Calculated properties

Within r²SCAN+rVV10, TmAsS [Pnma] (remark: only rough, in a semimetal) is found to have a ratio of the second-greatest to the greatest of the three principal plasma energies of 0.88. Within DFT-r2SCAN, Ca5Sm2Rh [R-3m] is found to have a ratio of the second-greatest to the greatest of the three principal plasma energies of 1, a share of sunlight that a flat surface absorbs of 37 %, a transmittance of daylight through a film 10 nm thick of 52 %, a plasmonic quality −ε1/ε2 at 633 nm of 0.83, a reflectance at 633 nm of 60 % and a contrast of the reflectance between polarisations at 633 nm of 0 points.